r2SCAN+rVV10//rev-vdW-DF2 predicts that the reaction SiH3SiH* → SiH3* + SiH* on Ni-terminated δ-Ni2Si(100) (axes b < a < c) (remark: not checked against measurements) has an energy of reaction with all species adsorbed separately of -0.58 eV. ωB97M-V//r2SCAN+rVV10 predicts that the reaction O-[C6H11]* + Hf(NMe2)4 → O-Hf(NMe2)3* + [C6H11]NMe2 (Hf(NMe2)4 = tetrakis(dimethylamido)hafnium) at a full inhibitor layer of 3-hexyne (bound by hexyne + H* → C6H11*; 2.5 per nm²), less one molecule per cell, on amorphous HfO2 film surface with an areal OH density of 6.7/nm² (1.19 nm² supercell) (remark: not checked against measurements; one patch of a glass that a learned potential made) has a reaction energy before product desorption, relative to the separated reactants of -1.74 eV.